{"compound": "bare Ir(111) slab", "system": "Cl atom (bonded to 3 Ir of the surface; one of 2 alike) of the adsorbed product of the step SiH2Cl* → SiH2* + Cl* (earlier: SiH2Cl2 dissociates at its bond to Cl), θ = 0.98 nm⁻²", "method": "r2SCAN+rVV10", "remark": "one H had left the Si atom beforehand, which the equation doesn't show; the product may have lower forms", "shortest bond length Cl-Ir (to the surface) [Å]": 2.48, "longest bond length Cl-Ir (to the surface) [Å]": 2.54, "height above the adsorbate-free surface's top heavy atom [Å]": 1.9}